Computed values

## ZrHf₂SeS₅, isolated sheet
HSE06 results
remark: doubtful: it includes the strain energy of another functional's geometry
ΔE_mix vs. isostructural 2D Hf₃SeS₅ and 2D Zr₃SeS₅: 0.420 meV/atom